DFT results

DFT-PBE gives HfMoP2 [Imm2] (-3.6% uniaxial strain along [100]) a N(E_F) of 0.172 states/eV per atom, a mean Fermi velocity ⟨v_F⟩ of 3.197 10⁵ m/s, a total energy per atom referenced to zero strain of 14.94 meV atom⁻¹ and a uniaxial normal stress (compression negative) of -8.234 GPa.